Simulation summary

## amorphous SiO2 with 4.1 OH per 100 Å² of surface, reaction [C6H4N3]* + MoCl5 → Cl* + [C6H4N3]MoCl4 at a full inhibitor layer of benzotriazole (bound by benzotriazole + OH* → C6H4N3* + H2O; 2.1 per nm²), less one molecule per cell,, 1.45 nm² supercell
optB88-vdW//r2SCAN+rVV10 results
remark: not checked against measurements; one patch of a glass that a learned potential made; the reference layer relaxed to a lower form; the slab has a lower form
reaction energy from the separated reactants to the adsorbed products: -0.56 eV
reaction energy from the separated reactants to the separated products: 0.72 eV

## reaction iPr-amd* → CH3CH(CH2)NC(CH3)NCH(CH3)CH3* + H* on Al-terminated θ-CuAl2(001), iPr-amd: N,N'-diisopropylacetamidinate
r2SCAN+rVV10//rev-vdW-DF2 results
remark: not checked against measurements
ΔrE for separately adsorbed species: 0.30 eV

## reaction Ti(N(CH3)2)* + H* → Ti* + HN(CH3)2* on N/Ti-terminated TiN(100)
r2SCAN+rVV10//rev-vdW-DF2 results
remark: this method puts whole depositions too far uphill
ΔrE for separately adsorbed species: 1.00 eV

## amorphous HfO2 with 6.7 OH per nm², reaction [C4H9S]* + HfCp(NMe2)3 → NMe2* + [C4H9S]Hf(C5H5)(NMe2)2 (HfCp(NMe2)3 = (cyclopentadienyl)tris(dimethylamido)hafnium) at a full inhibitor layer of butanethiol (bound by BuSH + OH* → C4H9S* + H2O; 3.3 per nm²), 1.19 nm² cell
HSE06-D3(BJ)//r2SCAN+rVV10 results
remark: not checked against measurements; one patch of a glass that a learned potential made
reaction energy from the separated reactants to the adsorbed products: -0.39 eV
reaction energy from the separated reactants to the separated products: 0.10 eV

## B/P co-doped amorphous silica (3 B and 2 P per 14 Si, Si28B6P4O75 supercell), reaction B-O + HCl → B-Cl + H-O of one molecule with one B-O bond, one typical site, d(B–O) = 1.38 Å, ∠B–O–P = 142°, attacked B coordination 3 O, leaving O coordination 1 B + 1 P
PBE0-D3(BJ) on r2SCAN+rVV10 geometries results
remark: the same calculation in r2SCAN+rVV10 missed its lab check on reaction energies; the glass is a bond-switching model
energy of reaction from the separated gas molecule and glass, negative when energetically favored: 0.60 eV

## bare MgO(100), etch step HBr(g) → Br (on 1 Mg) + H (on 1 O) (HBr splitting its H-Br bond, starting over Mg and O), 1.41 nm² cell
RPBE//r2SCAN+rVV10 results
remark: not checked against measurements
energy change from the separated reactants to the product: -0.92 eV

## bare Ru(0001), reaction SiMe2(tBu)(NMe2) → C8H20NSi* + H* (by C-H scission; SiMe2(tBu)(NMe2) = (tert-butyl)(dimethylamino)dimethylsilane), 1.01 nm² cell
r2SCAN+rVV10 results
remark: not checked against measurements
reaction energy with the products still adsorbed and the surface annealed, referenced to the separated reactants: -2.22 eV

## amorphous Al2O3 with 7.2 OH per 100 Å² of surface, reaction Mo(C6H6)2 → Mo(C6H6)* + C6H6 at a full inhibitor layer of aniline (bound by aniline + OH* → C6H6N* + H2O; 4.5 per nm²), less one molecule per cell,, 1.11 nm² supercell
HSE06-D3(BJ)//r2SCAN+rVV10 results
remark: not checked against measurements; a structure isn't fully relaxed; one patch of a glass that a learned potential made; the slab has a lower form
reaction energy from the separated reactants to the separated products: 1.63 eV

## β-Si3N4(0001) with 6.0 OH and 6.0 NH per nm², reaction N-H* + RuO4 → N-RuO3(OH)*, 1.50 nm² cell
rev-vdW-DF2//r2SCAN+rVV10 results
remark: not checked against measurements; the slab has a lower form
reaction energy from the separated reactants to the adsorbed products: 1.40 eV

## CH3CH(CH3)OH* dissociation into CH3CH(CH3)O* and H* on the Si-terminated C49-TiSi2(021) surface (a < c < b)
rev-vdW-DF2 results
remark: not checked against measurements
ΔrE for separately adsorbed species: -1.45 eV

## H atom transfer from adsorbed CH3CH2CH2 to the Si-terminated NiSi2(111) surface, leaving CH3CHCH2*
r2SCAN+rVV10//rev-vdW-DF2 results
remark: not checked against measurements
ΔrE for separately adsorbed species: 0.50 eV

## reaction Mo(N(CH3)2)3* → Mo(N(CH3)2)2* + N(CH3)2* on Mo(321)
optB88-vdW//rev-vdW-DF2 results
remark: this method puts whole depositions too far uphill
ΔrE for separately adsorbed species: -1.25 eV